{"formula": "Rh₃Y", "sg": "P6₃/mmc, hexagonal", "case": "cell and coordinates from the r²SCAN meta-GGA", "xc": "HSE06 + Boltzmann transport with a constant relaxation time", "remark": "the same calculation in r2SCAN missed its lab check on Hall coefficients for a constant mean free path", "ordinary weak-field Hall coefficient at 295 K (negative if electron-like) (field along a) [×10⁻¹⁰ m³/C]": -1.77, "ordinary weak-field Hall coefficient at 295 K (negative if electron-like) (field along c) [×10⁻¹⁰ m³/C]": 1.84, "ordinary weak-field Hall coefficient at 295 K (negative if electron-like) (averaged over directions) [×10⁻¹⁰ m³/C]": -0.569}
{"formula": "the reaction Al(N(CH3)2)3Cl* → Al(N(CH3)2)3* + Cl* on Al-terminated Al3Ta(110)", "xc": "harmonic transition-state theory on RPBE//rev-vdW-DF2", "log10 of the forward rate constant in s⁻¹ (200 °C)": 8.8, "log10 of the forward rate constant in s⁻¹ (300 °C)": 9.7, "log10 of the forward rate constant in s⁻¹ (400 °C)": 10.4, "log10 of the backward rate constant in s⁻¹ (300 °C, per site at unit coverages)": 3.6}
{"formula": "Ti", "sg": "P63/mmc", "case": "randomly placed interstitial H atoms, 6.2 per 100 lattice sites", "xc": "DFT (PBEsol)", "density of states at the Fermi level [states/(eV atom)]": 1.1}
{"formula": "bare Ru(0001)", "case": "reaction [C4H7O]* + Ru(chd)(CO)3 → [C4H7O]Ru(chd)(CO)2* + CO (Ru(chd)(CO)3 = tricarbonyl(1,3-cyclohexadiene)ruthenium) at a full inhibitor layer of butanal (bound by butanal → C4H7O* + ½ H2; 3.8 per nm²), 1.57 nm² cell, gas at 10 Pa", "xc": "transition-state theory on r²SCAN+rVV10", "remark": "not checked against measurements; an unconfirmed saddle; with estimated vibrations", "log10 of the prefactor of the reaction from the adsorbed state in s⁻¹ (250 °C)": 10.2, "log10 of the rate constant of the reaction from the adsorbed state in s⁻¹ (250 °C)": -14.1}
{"formula": "P63mc 4H-SiC with 6.25% As occupancy of the Si sublattice (3.0×10²¹ cm⁻³)", "case": "neutral dopant in a periodic supercell, quasi-cubic site with 4 C neighbors, undoped r2SCAN lattice parameters, 3m site symmetry, without SOC", "xc": "HSE06 on r²SCAN geometries", "remark": "this method missed its lab check; another form is close in energy, and other methods may prefer it", "calculated change in the band gap on doping (between the host-like band edges) [eV]": -0.117}
{"formula": "monoclinic HfO2", "sg": "P21/c", "case": "F on O's site next to interstitial H, in its lowest form at each charge", "xc": "HSE06 hybrid DFT", "remark": "the pair may not be bound; it may have changed its form; not checked against measurements", "transition level above the valence band top at -2% biaxial strain in the (001) plane (+2/0) [eV]": 3.777}
{"formula": "amorphous Si₃N₄ surface with 4.3 F/nm² and 4.3 NH/nm²", "case": "etch step (*N)SiF3 + HF(g) → *NH + SiF4(g) (HF breaking the last Si-N back bond; once the site has reacted with 2 HF), initial d(Si-F) = 1.57, 1.58, 1.58 Å and d(Si-N) = 1.67 Å at the reacting Si, 1.67 Å bond broken, cell area 1.16 nm²", "xc": "r²SCAN+rVV10", "remark": "not checked against measurements; one patch of a glass that a learned potential made; one site of one small amorphous model; the surface is metastable, as it has a lower form", "adsorption energy before reaction (negative if bound) [eV]": -0.35}
{"formula": "PH3 adsorbed on Si-terminated MnP-type RhSi(011) (axes b < a < c)", "xc": "detailed balance with unit sticking on optB88-vdW//rev-vdW-DF2", "remark": "the same calculation in rev-vdW-DF2 missed its lab check on binding energies", "log10 of the desorption rate constant in s⁻¹ (200 °C)": 5.5, "log10 of the desorption rate constant in s⁻¹ (300 °C)": 7.3, "log10 of the desorption rate constant in s⁻¹ (400 °C)": 8.6}
{"formula": "HfF₄(100) slab", "case": "reaction Hf(CF3COO)3* + F* → Hf vacancy + HfF(CF3COO)3(g) at a top Hf atom (originally bonded to 6 F), simulation cell with a 1.52 nm² cross-section parallel to the surface", "xc": "HSE06-D3(BJ)//r²SCAN+rVV10", "remark": "not checked against measurements", "desorption energy of the etch product [eV]": 4.75}
{"formula": "gas-phase dissociative ionization e⁻ + GeH(OMe) → Ge(OMe) + H⁺ + 2 e⁻", "xc": "ωB97M-V//ωB97X-D3(BJ)", "remark": "not checked against measurements", "thermochemical threshold energy at 0 K [eV]": 16.36}
{"formula": "adsorbed CH₂ on Rh(111)", "xc": "optB88-vdW//rev-vdW-DF2", "remark": "the same calculation in rev-vdW-DF2 missed its lab check", "formation energy (against CH4(g) and H2(g)) [eV]": 0.75}
{"formula": "electron-impact dissociative attachment of WO₂(OH)₂ gas forming WO(OH)₂ and O⁻", "xc": "r²SCAN-D4//ωB97X-D3(BJ)", "remark": "not checked against measurements", "thermochemical threshold energy at 0 K [eV]": 5.89}
{"formula": "N interstitial segregant at the (114)[11̄0] symmetrical tilt grain boundary in C11b-type WSi₂", "case": "energetically preferred interstitial position, 0.82 nm² of boundary area per solute atom", "xc": "r2SCAN meta-GGA", "remark": "not checked against measurements", "segregation energy from an interstitial site in bulk WSi2 (negative if bound) [eV]": -2.63}
{"formula": "amorphous In-Ga mixed oxide with a molar In-to-Ga ratio of 1:1", "case": "O atom (bonded to 2 In and 2 Ga; 3.76 Å from the defect) at interstitial H (charge -1; as H on metal; nearest metals Ga at 1.6 Å, Ga at 2.5 Å, Ga at 2.5 Å, In at 2.9 Å and Ga at 3.2 Å)", "xc": "LAK on r²SCAN geometries", "remark": "such values missed their lab check; a learned potential made the glass; usually not the lowest form at this charge", "quadrupole coupling C_Q of ¹⁷O [MHz]": -1.85}
{"formula": "wurtzite AlN doped with 41.7% Y on the cation sites", "case": "fully relaxed Al₂₈Y₂₀N₄₈ supercell, one special quasi-random structure", "xc": "r²SCAN+rVV10", "mean Bader charge of Al [e]": 2.48, "mean Bader charge of Y [e]": 1.96, "mean Bader charge of N [e]": -2.26}
{"formula": "neutral aqueous hydrolysis of SiHF₂–GeH₃ (a cluster mimicking SiGe) at the Si–Ge bond", "case": "model with 3 extra explicit waters, reacting associatively in pure water", "xc": "B3LYP-D4/C-PCM", "remark": "this method missed its lab check; ωB97M-V's barriers for Ge and SiGe are far above those from measured etch rates", "Gibbs energy rise at 25 °C (between the two points that set ωB97M-V's barrier) [kJ/mol]": 75.1}
{"formula": "amorphous In-Ga-Zn oxide (In:Ga:Zn = 1:1:2)", "case": "O atom (bonded to 2 In and 1 Zn; 3.57 Å from the defect) at interstitial H (charge +1; as a hydroxyl; nearest metals In at 2.5 Å, In at 2.6 Å, Zn at 2.7 Å, In at 2.8 Å and Zn at 2.8 Å)", "xc": "HSE06 on r²SCAN geometries", "remark": "such values missed their lab check; a learned potential made the glass", "quadrupole coupling C_Q of ¹⁷O [MHz]": 6.40}
{"formula": "monoclinic Ga₂O₃", "case": "Pt incorporated on the Ga sublattice, 4i lattice site, nearest-neighbour shell of 6 O atoms, mean separation 2.00 Å", "xc": "HSE06 hybrid DFT", "remark": "a lower state may be missing", "emission width at 300 K (hole capture at charge 0) [eV]": 0.78}
{"formula": "Ta", "sg": "Im3̄m, cubic", "case": "freestanding (111) thin film (t = 1.15 nm), [12̄1] transport, 12 ML slab, 300 K", "xc": "r2SCAN meta-GGA", "remark": "not checked against measurements; magnetic here, unlike the bulk, perhaps spuriously; functionals differ widely on its moments", "ballistic conductance per width [G₀/nm]": 5.82, "ballistic conductance per cross-sectional area [×10¹⁵ S/m²]": 0.394, "ratio to the bulk's ballistic conductance per area": 0.229, "ratio to the bulk's conductivity (at the same constant relaxation time)": 0.0881, "share of the ballistic conductance in the better-conducting spin channel [%]": 50}
{"formula": "an isolated pair of neutral Mn and Ge atoms", "case": "lowest electronic state found, classical scattering by the repulsive part of the potential, by centre-of-mass energy", "xc": "scalar-relativistic r²SCAN", "remark": "not checked against measurements", "momentum-transfer cross section (at 100 eV) [Å²]": 3.65, "momentum-transfer cross section (at 300 eV) [Å²]": 2.24, "momentum-transfer cross section (at 1000 eV) [Å²]": 1.15, "momentum-transfer cross section (at 3000 eV) [Å²]": 0.587}
{"formula": "zero-bias junction of FE Hf₀.₅Zr₀.₅O₂(001) (Pca2_1) with O-terminated IrO₂(100) on both sides", "case": "8 cation planes thick, ordered alloy, rutile IrO2 strained to fit the film, abrupt single-domain model, polarization counted from cubic fluorite, polarized from bottom to top, with one O moved from the film's outermost layer into the electrode at the top interface, one per 79 Å², neutral cell", "xc": "r²SCAN+rVV10", "remark": "not checked against measurements; an electrode reconstructed; an unfinished lab check has two electrodes in the wrong order; the film became distorted at an interface", "energy to move that O into the electrode [eV]": 5.30}
{"formula": "aqueous conversion of [Cd(OH)2(H2O)3] (distorted square pyramidal, singlet) to [Cd(OH)2(H2O)] (T-shaped, singlet)", "case": "water gained or lost referenced to the liquid", "xc": "PBE0-D3(BJ)/SMD//B3LYP-D4 with no outer waters", "remark": "not checked against measurements", "standard Gibbs energy change at 25 °C [kJ/mol]": -7.2}
{"formula": "gas-phase reaction SiH3(OtBu) → SiH2 + tBuOH", "xc": "CCSD(T)//PBE0-D3(BJ)", "remark": "not checked against measurements", "reaction enthalpy at 298 K [kJ/mol]": 309.5}
{"formula": "Σ59 (3 3 10)[1-10] symmetric tilt grain boundary in bcc W", "xc": "PBEsol + spin-orbit coupling + Landauer transport", "remark": "the same calculation in r2SCAN missed its lab check", "specific resistance [fΩ m²]": 1.68, "mean electron reflection probability [%]": 57.4, "Landauer conductance per area [×10¹⁵ S/m²]": 0.3423}